{"compound": "one C atom on free-standing monolayer 1H-WSe2 with two Se vacancies, one in each face and as close as they can be", "method": "r2SCAN+rVV10", "remark": "bonds of the sheet break open; only between two bound sites, not for getting free", "zero-point correction to the barrier to pass through the sheet from where it lands [eV]": -0.02}
{"compound": "one F atom on free-standing graphene with a four-atom hole (one C and its three neighbours) whose 6 rim atoms each carry one H", "method": "r2SCAN+rVV10", "remark": "only between two bound sites, not for getting free; leaving the opening costs more", "zero-point correction to the barrier to pass through the sheet from where it lands [eV]": -0.04}
{"compound": "one Se atom on an unsupported h-BN monolayer with a 21.8° misorientation tilt boundary of five- and seven-membered rings bearing N–N bonds", "system": "the relaxed defect's two sides differ, and one is called the upper", "method": "r2SCAN+rVV10", "remark": "bonds of the sheet break open; the atom probably desorbs more easily than it passes", "zero-point correction to the barrier to pass through the sheet from where it lands (from above) [eV]": 0.00}
{"compound": "single S atom + free-standing monolayer h-BN with a 6-atom, one-ring pore and 6 rim atoms each terminated by one H", "method": "r2SCAN+rVV10", "remark": "bonds of the sheet break open; the atom probably desorbs more easily than it passes", "zero-point correction to the barrier to pass through the sheet from where it lands [eV]": 0.01}
{"compound": "atomic carbon (one atom) on free-standing pristine ML 1H-MoS2", "method": "r2SCAN+rVV10", "remark": "bonds of the sheet break open; a trap on the path costs more to leave; only between two bound sites, not for getting free", "zero-point correction to the barrier to pass through the sheet from where it lands [eV]": -0.03}